First-principles data

K<sub>2</sub>SiAs<sub>2</sub> (space group Ibam), sulfur at the arsenic position, 1 in 12 by PBEsol+D3(BJ) => computed largest E<sub>g</sub> near the Fermi energy 0.962 eV, computed energy separation between the highest filled and lowest empty states 0.000 eV
ScGa3Al3N7 (space group Cm) by hybrid DFT (HSE06) => lattice parameter a 10.53 Å, b lattice parameter 3.174 Å, unit-cell parameter c 9.541 Å